| Formula | Method | Hole barrier from BaZrO3 into MgTa2O6 [eV] | Electron barrier from MgTa2O6 into BaZrO3 [eV] |
|---|---|---|---|
| Pm-3m BaZrO3(100) on P42/mnm MgTa2O6(100) | r2SCAN+rVV10 with HSE06 band edges | 0.569 | 0.804 |